Computed values

wurtzite AlN(0001) thin film sandwiched between IrAl(110) electrodes under short-circuit conditions, 8 cation planes thick, CsCl-type IrAl strained to fit the film, abrupt single-domain model, polarized from bottom to top, with one N moved from the film's outermost layer into the electrode at the top interface, one per 83 Å², neutral cell, planes counted from the interface that the polarization points away from; r2SCAN+rVV10 (remark: not checked against measurements; the electrode is strained by up to 5.8%); local cation–anion polar displacement normal to the interface at cation plane 7: 0.59 Å; local cation–anion polar displacement normal to the interface at cation plane 8: 0.64 Å